transition-state theory with Eckart tunneling on r2SCAN-D4//ωB97X-D3(BJ) gives the gas-phase ligand exchange Ti(CH3)CpCl2 + Al(CH3)3 → Ti(CH3)2CpCl + Al(CH3)2Cl (remark: not checked against measurements; overstated, as the saddle lies below the reactants) a log10 rate constant (cm3 molecule-1 s-1, 100 °C, high-P limit) of -17.2, a log10 rate constant (cm3 molecule-1 s-1, 200 °C, high-P limit) of -16.9, a log10 rate constant (cm3 molecule-1 s-1, 300 °C, high-P limit) of -16.6 and a log10 rate constant (cm3 molecule-1 s-1, 400 °C, high-P limit) of -16.4.
transition-state theory with Eckart tunneling on ωB97M-V//ωB97X-D3(BJ) gives the gas-phase oxidative addition RhH(CO)3 + PH3 → RhH2(PH2)(CO)3 (remark: this method missed its lab check on rates; may be far slower at low pressure) a log10 rate constant (cm3 molecule-1 s-1, 100 °C, high-P limit) of -14.9, a log10 rate constant (cm3 molecule-1 s-1, 200 °C, high-P limit) of -14.6, a log10 rate constant (cm3 molecule-1 s-1, 300 °C, high-P limit) of -14.4 and a log10 rate constant (cm3 molecule-1 s-1, 400 °C, high-P limit) of -14.2.
transition-state theory with Eckart tunneling on PW6B95-D3(BJ)//ωB97X-D3(BJ) predicts that the gas-phase abstraction Rh(EtCp)(cod) + OH → Rh(cyclo[C(CHCH3)CHCHCHCH])(cod) + H2O (cod: 1,5-cyclooctadiene) (remark: not checked against measurements; overstated, as the saddle lies below the reactants) has a log10 rate constant (cm3 molecule-1 s-1, 100 °C, high-P limit) of -9.4, a log10 rate constant (cm3 molecule-1 s-1, 200 °C, high-P limit) of -9.9, a log10 rate constant (cm3 molecule-1 s-1, 300 °C, high-P limit) of -10.3 and a log10 rate constant (cm3 molecule-1 s-1, 400 °C, high-P limit) of -10.6.
transition-state theory with Eckart tunneling on PW6B95-D3(BJ)//ωB97X-D3(BJ) gives the gas-phase ligand exchange GeCl4 + GeH4 → GeHCl3 + GeH3Cl (remark: not checked against measurements) a log10 rate constant (cm3 molecule-1 s-1, 100 °C, high-P limit) of -37.3, a log10 rate constant (cm3 molecule-1 s-1, 200 °C, high-P limit) of -32.1, a log10 rate constant (cm3 molecule-1 s-1, 300 °C, high-P limit) of -28.7 and a log10 rate constant (cm3 molecule-1 s-1, 400 °C, high-P limit) of -26.3.
transition-state theory with Eckart tunneling on r2SCAN-D4//ωB97X-D3(BJ) (ωB97X-V for some structures) gives Ru(C₆H₆) + CH₄ → RuH(C₆H₆)(CH₃) (gas phase, oxidative addition) (remark: the same calculation in ωB97M-V missed its lab check on rates; spin-contaminated; a lower saddle may exist; needs a change of spin, so may be far slower; a far lower saddle may exist; may be far slower at low pressure; a path in another spin may be far faster) a singlet-channel log₁₀[k∞(100 °C)/(cm³ molecule⁻¹ s⁻¹)] of -13.1, a singlet-channel log₁₀[k∞(200 °C)/(cm³ molecule⁻¹ s⁻¹)] of -12.9, a singlet-channel log₁₀[k∞(300 °C)/(cm³ molecule⁻¹ s⁻¹)] of -12.8 and a singlet-channel log₁₀[k∞(400 °C)/(cm³ molecule⁻¹ s⁻¹)] of -12.7.
transition-state theory with Eckart tunneling on PBE0-D3(BJ)//ωB97X-D3(BJ) predicts that the gas-phase reaction Ti(CH₃)Cl₃ + H₂O₂ → Ti(OOH)Cl₃ + CH₄ (remark: the same calculation in ωB97M-V missed its lab check on rates) has a log10 rate constant (cm3 molecule-1 s-1, 100 °C, high-P limit) of -18.6, a log10 rate constant (cm3 molecule-1 s-1, 200 °C, high-P limit) of -17.9, a log10 rate constant (cm3 molecule-1 s-1, 300 °C, high-P limit) of -17.4 and a log10 rate constant (cm3 molecule-1 s-1, 400 °C, high-P limit) of -17.0.
transition-state theory with Eckart tunneling on CCSD(T)//ωB97X-D3(BJ) gives the gas-phase oxygen transfer PtCl2(CO)2 + N2O → PtOCl2(CO)2 + N2 (remark: the same calculation in ωB97M-V missed its lab check on rates; a lower saddle may exist; needs a change of spin, so may be far slower; a path in another spin may be far faster; strong spin-orbit coupling is left out; a far lower saddle may exist; its basis overbinds saddles with such heavy atoms, so the barrier is probably too low) a log10 of the high-pressure-limit rate constant (cm³ molecule⁻¹ s⁻¹) for the triplet pathway at 100 °C of -58.2, a log10 of the high-pressure-limit rate constant (cm³ molecule⁻¹ s⁻¹) for the triplet pathway at 200 °C of -48.5, a log10 of the high-pressure-limit rate constant (cm³ molecule⁻¹ s⁻¹) for the triplet pathway at 300 °C of -42.2 and a log10 of the high-pressure-limit rate constant (cm³ molecule⁻¹ s⁻¹) for the triplet pathway at 400 °C of -37.7.
transition-state theory with Eckart tunneling on r2SCAN-D4//ωB97X-D3(BJ) gives the homogeneous gas reaction in which GaF₃ and GeH₄ swap ligands to yield GaHF₂ and GeH₃F (remark: not checked against measurements) a log10 rate constant (cm3 molecule-1 s-1, 100 °C, high-P limit) of -15.4, a log10 rate constant (cm3 molecule-1 s-1, 200 °C, high-P limit) of -14.8, a log10 rate constant (cm3 molecule-1 s-1, 300 °C, high-P limit) of -14.4 and a log10 rate constant (cm3 molecule-1 s-1, 400 °C, high-P limit) of -14.1.
transition-state theory with Eckart tunneling on PBE0-D3(BJ)//ωB97X-D3(BJ) gives Zn(C₂H₅)₂ + CH₃ → Zn(C₂H₄)(C₂H₅) + CH₄ (abstraction, gas phase) a log10 rate constant (cm3 molecule-1 s-1, 100 °C, high-P limit) of -15.8, a log10 rate constant (cm3 molecule-1 s-1, 200 °C, high-P limit) of -15.3, a log10 rate constant (cm3 molecule-1 s-1, 300 °C, high-P limit) of -14.9 and a log10 rate constant (cm3 molecule-1 s-1, 400 °C, high-P limit) of -14.5.
transition-state theory with Eckart tunneling on ωB97M-V//ωB97X-D3(BJ) gives the gas-phase abstraction from the antimony complex Sb(N(CH₃)₂)3 by CH₃, yielding Sb(CH₃NCH₂)(N(CH₃)₂)2 and CH₄ a log10 rate constant (cm3 molecule-1 s-1, 100 °C, high-P limit) of -17.3, a log10 rate constant (cm3 molecule-1 s-1, 200 °C, high-P limit) of -16.4, a log10 rate constant (cm3 molecule-1 s-1, 300 °C, high-P limit) of -15.9 and a log10 rate constant (cm3 molecule-1 s-1, 400 °C, high-P limit) of -15.4.
transition-state theory with Eckart tunneling on r2SCAN-D4//ωB97X-D3(BJ) predicts that the ligand swap between (cod)Pt(CH₃)₂ and Al(CH₃)₂Cl in the gas phase, forming (cod)Pt(CH₃)Cl + Al(CH₃)₃ (cod: 1,5-cyclooctadiene) (remark: not checked against measurements; part of the path wasn't followed, so the barrier may be higher; overstated, as the saddle lies below the reactants) has a log10 rate constant (cm3 molecule-1 s-1, 100 °C, high-P limit) of -17.2, a log10 rate constant (cm3 molecule-1 s-1, 200 °C, high-P limit) of -16.8, a log10 rate constant (cm3 molecule-1 s-1, 300 °C, high-P limit) of -16.6 and a log10 rate constant (cm3 molecule-1 s-1, 400 °C, high-P limit) of -16.5.
transition-state theory with Eckart tunneling on CCSD(T)//ωB97X-D3(BJ) gives the gas-phase protolysis ZrClI3 + HI → ZrI4 + HCl (remark: the same calculation in ωB97M-V missed its lab check on rates; its basis overbinds saddles with such heavy atoms, so the barrier is probably too low) a log10 rate constant (cm3 molecule-1 s-1, 100 °C, high-P limit) of -18.6, a log10 rate constant (cm3 molecule-1 s-1, 200 °C, high-P limit) of -17.5, a log10 rate constant (cm3 molecule-1 s-1, 300 °C, high-P limit) of -16.7 and a log10 rate constant (cm3 molecule-1 s-1, 400 °C, high-P limit) of -16.2.
transition-state theory with Eckart tunneling on PW6B95-D3(BJ)//ωB97X-D3(BJ) predicts that the gas-phase protolysis Pt(CH3)2(cod) + H2O2 → Pt(CH3)(OOH)(cod) + CH4 (cod: 1,5-cyclooctadiene) (remark: the same calculation in ωB97M-V missed its lab check on rates) has a log10 rate constant (cm3 molecule-1 s-1, 100 °C, high-P limit) of -29.9, a log10 rate constant (cm3 molecule-1 s-1, 200 °C, high-P limit) of -26.8, a log10 rate constant (cm3 molecule-1 s-1, 300 °C, high-P limit) of -24.6 and a log10 rate constant (cm3 molecule-1 s-1, 400 °C, high-P limit) of -23.1.
transition-state theory with Eckart tunneling on PBE0-D3(BJ)//ωB97X-D3(BJ) gives the gas-phase reaction Ga(C₂H₅)₂(CH₃O) + CH₃OH → Ga(C₂H₅)(CH₃O)₂ + C₂H₆ (remark: the same calculation in ωB97M-V missed its lab check on rates) a log10 rate constant (cm3 molecule-1 s-1, 100 °C, high-P limit) of -20.4, a log10 rate constant (cm3 molecule-1 s-1, 200 °C, high-P limit) of -19.3, a log10 rate constant (cm3 molecule-1 s-1, 300 °C, high-P limit) of -18.5 and a log10 rate constant (cm3 molecule-1 s-1, 400 °C, high-P limit) of -17.9.
transition-state theory with Eckart tunneling on ωB97M-V//ωB97X-D3(BJ) gives PtCl₂(CO)₂ + HBr → PtHBrCl₂(CO)₂ (gas phase, oxidative addition) (remark: this method missed its lab check on rates; may be far slower at low pressure) a log10 rate constant (cm3 molecule-1 s-1, 100 °C, high-P limit) of -36.6, a log10 rate constant (cm3 molecule-1 s-1, 200 °C, high-P limit) of -31.7, a log10 rate constant (cm3 molecule-1 s-1, 300 °C, high-P limit) of -28.5 and a log10 rate constant (cm3 molecule-1 s-1, 400 °C, high-P limit) of -26.2.
transition-state theory with Eckart tunneling on PBE0-D3(BJ)//ωB97X-D3(BJ) gives MoCl₄ + GeH₄ → MoH(GeH₃)Cl₄ (gas phase, oxidative addition) (remark: the same calculation in ωB97M-V missed its lab check on rates; part of the path wasn't followed, so the barrier may be higher; needs a change of spin, so may be far slower; may be far slower at low pressure; a path in another spin may be far faster) a singlet-channel log₁₀[k∞(100 °C)/(cm³ molecule⁻¹ s⁻¹)] of -31.3, a singlet-channel log₁₀[k∞(200 °C)/(cm³ molecule⁻¹ s⁻¹)] of -27.5, a singlet-channel log₁₀[k∞(300 °C)/(cm³ molecule⁻¹ s⁻¹)] of -25.0 and a singlet-channel log₁₀[k∞(400 °C)/(cm³ molecule⁻¹ s⁻¹)] of -23.2.
transition-state theory with Eckart tunneling on PBE0-D3(BJ)//ωB97X-D3(BJ) gives the gas-phase reaction W(OH)Cl₄ + H₂O → W(OH)₂Cl₃ + HCl (remark: the same calculation in ωB97M-V missed its lab check on rates; strong spin-orbit coupling is left out) a log10 rate constant (cm3 molecule-1 s-1, 100 °C, high-P limit) of -14.1, a log10 rate constant (cm3 molecule-1 s-1, 200 °C, high-P limit) of -14.1, a log10 rate constant (cm3 molecule-1 s-1, 300 °C, high-P limit) of -14.0 and a log10 rate constant (cm3 molecule-1 s-1, 400 °C, high-P limit) of -13.9.
transition-state theory with Eckart tunneling on PW6B95-D3(BJ)//ωB97X-D3(BJ) predicts that the gas-phase reaction (MeCp)Rh(1,3-chd) + HCOOH → Rh(HCOO)(1,3-chd) + MeCpH (MeCpH: 1-methylcyclopentadiene, chd: 1,3-cyclohexadiene) (remark: the same calculation in ωB97M-V missed its lab check on rates) has a log10 rate constant (cm3 molecule-1 s-1, 100 °C, high-P limit) of -30.9, a log10 rate constant (cm3 molecule-1 s-1, 200 °C, high-P limit) of -27.6, a log10 rate constant (cm3 molecule-1 s-1, 300 °C, high-P limit) of -25.4 and a log10 rate constant (cm3 molecule-1 s-1, 400 °C, high-P limit) of -23.8.
transition-state theory with Eckart tunneling on PBE0-D3(BJ)//ωB97X-D3(BJ) gives SiBr₄ + SiH₂Cl₂ → SiHCl₂SiBr₃ + HBr (silylation, gas phase) (remark: not checked against measurements) a log10 rate constant (cm3 molecule-1 s-1, 100 °C, high-P limit) of -46.6, a log10 rate constant (cm3 molecule-1 s-1, 200 °C, high-P limit) of -39.8, a log10 rate constant (cm3 molecule-1 s-1, 300 °C, high-P limit) of -35.3 and a log10 rate constant (cm3 molecule-1 s-1, 400 °C, high-P limit) of -32.1.
transition-state theory with Eckart tunneling on r2SCAN-D4//ωB97X-D3(BJ) predicts that the homogeneous gas reaction in which Ti(CH₃)I₃ and Al(CH₃)₃ swap ligands to yield Ti(CH₃)₂I₂ and Al(CH₃)₂I (remark: not checked against measurements; a lower saddle may exist; overstated, as the saddle lies below the reactants) has a log10 rate constant (cm3 molecule-1 s-1, 100 °C, high-P limit) of -15.1, a log10 rate constant (cm3 molecule-1 s-1, 200 °C, high-P limit) of -15.1, a log10 rate constant (cm3 molecule-1 s-1, 300 °C, high-P limit) of -15.1 and a log10 rate constant (cm3 molecule-1 s-1, 400 °C, high-P limit) of -15.0.
transition-state theory with Eckart tunneling on ωB97M-V//ωB97X-D3(BJ) gives the gas-phase ligand exchange Rh(CH2CHCH2)3 + TiCl4 → Rh(CH2CHCH2)2Cl + Ti(CH2CHCH2)Cl3 (remark: not checked against measurements; part of the path wasn't followed, so the barrier may be higher; a lower saddle may exist) a log10 rate constant (cm3 molecule-1 s-1, 100 °C, high-P limit) of -23.8, a log10 rate constant (cm3 molecule-1 s-1, 200 °C, high-P limit) of -22.1, a log10 rate constant (cm3 molecule-1 s-1, 300 °C, high-P limit) of -21.0 and a log10 rate constant (cm3 molecule-1 s-1, 400 °C, high-P limit) of -20.2.
transition-state theory with Eckart tunneling on CCSD(T)//ωB97X-D3(BJ) gives the homogeneous gas reaction in which InF₃ and SiH(CH₃)₃ swap ligands to yield InHF₂ and SiF(CH₃)₃ (remark: not checked against measurements; overstated, as the saddle lies below the reactants; its basis overbinds saddles with such heavy atoms, so the barrier is probably too low) a log10 rate constant (cm3 molecule-1 s-1, 100 °C, high-P limit) of -11.0, a log10 rate constant (cm3 molecule-1 s-1, 200 °C, high-P limit) of -11.8, a log10 rate constant (cm3 molecule-1 s-1, 300 °C, high-P limit) of -12.2 and a log10 rate constant (cm3 molecule-1 s-1, 400 °C, high-P limit) of -12.5.
transition-state theory with Eckart tunneling on ωB97M-V//ωB97X-D3(BJ) predicts that MoF₆ + CH₃C(O)OH → Mo(CH₃C(O)O)F₅ + HF (protonolysis, gas phase) (remark: this method missed its lab check on rates) has a log10 rate constant (cm3 molecule-1 s-1, 100 °C, high-P limit) of -19.6, a log10 rate constant (cm3 molecule-1 s-1, 200 °C, high-P limit) of -18.5, a log10 rate constant (cm3 molecule-1 s-1, 300 °C, high-P limit) of -17.7 and a log10 rate constant (cm3 molecule-1 s-1, 400 °C, high-P limit) of -17.2.
transition-state theory with Eckart tunneling on PBE0-D3(BJ)//ωB97X-D3(BJ) gives the gas-phase insertion Sn(CH3)4 + SiCl2 → Sn(SiCl2CH3)(CH3)3 (remark: the same calculation in ωB97M-V missed its lab check on rates; may be far slower at low pressure) a log10 rate constant (cm3 molecule-1 s-1, 100 °C, high-P limit) of -19.7, a log10 rate constant (cm3 molecule-1 s-1, 200 °C, high-P limit) of -18.6, a log10 rate constant (cm3 molecule-1 s-1, 300 °C, high-P limit) of -17.9 and a log10 rate constant (cm3 molecule-1 s-1, 400 °C, high-P limit) of -17.3.
transition-state theory with Eckart tunneling on r2SCAN-D4//ωB97X-D3(BJ) predicts that the gas-phase oxygen transfer Ir(CH2CHCH2)(CO)3 + N2O → IrO(CH2CHCH2)(CO)3 + N2 (remark: the same calculation in ωB97M-V missed its lab check on rates; the pair may be trapped as a complex; a far lower saddle may exist) has a log10 rate constant (cm3 molecule-1 s-1, 100 °C, high-P limit) of -37.5, a log10 rate constant (cm3 molecule-1 s-1, 200 °C, high-P limit) of -32.3, a log10 rate constant (cm3 molecule-1 s-1, 300 °C, high-P limit) of -28.8 and a log10 rate constant (cm3 molecule-1 s-1, 400 °C, high-P limit) of -26.4.
transition-state theory with Eckart tunneling on CCSD(T)//ωB97X-D3(BJ) predicts that the gas-phase ligand exchange SiH₂(CH₃)₂ + SiH₄ → 2 SiH₃CH₃ (remark: not checked against measurements) has a log10 rate constant (cm3 molecule-1 s-1, 100 °C, high-P limit) of -55.6, a log10 rate constant (cm3 molecule-1 s-1, 200 °C, high-P limit) of -46.7, a log10 rate constant (cm3 molecule-1 s-1, 300 °C, high-P limit) of -40.8 and a log10 rate constant (cm3 molecule-1 s-1, 400 °C, high-P limit) of -36.7.
transition-state theory with Eckart tunneling on PBE0-D3(BJ)//ωB97X-D3(BJ) predicts that the homogeneous gas reaction in which Ga(C₂H₅)₃ and SiCl(CH₃)₃ swap ligands to yield Ga(C₂H₅)₂Cl and Si(CH₂CH₃)(CH₃)₃ (remark: not checked against measurements) has a log10 rate constant (cm3 molecule-1 s-1, 100 °C, high-P limit) of -31.6, a log10 rate constant (cm3 molecule-1 s-1, 200 °C, high-P limit) of -28.3, a log10 rate constant (cm3 molecule-1 s-1, 300 °C, high-P limit) of -26.2 and a log10 rate constant (cm3 molecule-1 s-1, 400 °C, high-P limit) of -24.7.
transition-state theory with Eckart tunneling on PW6B95-D3(BJ)//ωB97X-D3(BJ) predicts that the gas-phase protolysis W(CH3O)2Br3 + CH3OH → W(CH3O)3Br2 + HBr (remark: the same calculation in ωB97M-V missed its lab check on rates; overstated, as the saddle lies below the reactants; strong spin-orbit coupling is left out) has a log10 rate constant (cm3 molecule-1 s-1, 100 °C, high-P limit) of -15.0, a log10 rate constant (cm3 molecule-1 s-1, 200 °C, high-P limit) of -14.9, a log10 rate constant (cm3 molecule-1 s-1, 300 °C, high-P limit) of -14.8 and a log10 rate constant (cm3 molecule-1 s-1, 400 °C, high-P limit) of -14.8.
transition-state theory with Eckart tunneling on ωB97M-V//ωB97X-D3(BJ) gives CoH(PF₃)₃ + H₂ → CoH₃(PF₃)₃ (gas phase, oxidative addition) (remark: this method missed its lab check on rates; in ωB97M-V at 300 °C it's limited by collisions, so only an upper bound; overstated, as the saddle lies below the reactants; may be far slower at low pressure) a log10 rate constant (cm3 molecule-1 s-1, 100 °C, high-P limit) of -8.8, a log10 rate constant (cm3 molecule-1 s-1, 200 °C, high-P limit) of -8.8, a log10 rate constant (cm3 molecule-1 s-1, 300 °C, high-P limit) of -8.7 and a log10 rate constant (cm3 molecule-1 s-1, 400 °C, high-P limit) of -8.7.
transition-state theory with Eckart tunneling on CCSD(T)//ωB97X-D3(BJ) gives the gas-phase reaction Ru(NH₂)₂F₃ + NH₃ → Ru(NH₂)₃F₂ + HF (remark: the same calculation in ωB97M-V missed its lab check on rates; its basis overbinds saddles with such heavy atoms, so the barrier is probably too low) a log10 rate constant (cm3 molecule-1 s-1, 100 °C, high-P limit) of -14.3, a log10 rate constant (cm3 molecule-1 s-1, 200 °C, high-P limit) of -14.1, a log10 rate constant (cm3 molecule-1 s-1, 300 °C, high-P limit) of -14.0 and a log10 rate constant (cm3 molecule-1 s-1, 400 °C, high-P limit) of -13.8.
transition-state theory with Eckart tunneling on ωB97M-V//ωB97X-D3(BJ) predicts that Pt(CH₃)₂(CO) + CH₃CH₂I → Pt(C₂H₅)(CH₃)₂I(CO) (gas phase, oxidative addition) (remark: this method missed its lab check on rates; may be far slower at low pressure; backside and radical paths weren't searched) has a log10 rate constant (cm3 molecule-1 s-1, 100 °C, high-P limit) of -21.0, a log10 rate constant (cm3 molecule-1 s-1, 200 °C, high-P limit) of -19.8, a log10 rate constant (cm3 molecule-1 s-1, 300 °C, high-P limit) of -19.0 and a log10 rate constant (cm3 molecule-1 s-1, 400 °C, high-P limit) of -18.4.
transition-state theory with Eckart tunneling on r2SCAN-D4//ωB97X-D3(BJ) gives the homogeneous gas reaction in which ReF₆ and AlI₃ swap ligands to yield ReF₅I and AlFI₂ (remark: not checked against measurements; overstated, as the saddle lies below the reactants; strong spin-orbit coupling is left out) a log10 rate constant (cm3 molecule-1 s-1, 100 °C, high-P limit) of -15.3, a log10 rate constant (cm3 molecule-1 s-1, 200 °C, high-P limit) of -15.4, a log10 rate constant (cm3 molecule-1 s-1, 300 °C, high-P limit) of -15.4 and a log10 rate constant (cm3 molecule-1 s-1, 400 °C, high-P limit) of -15.4.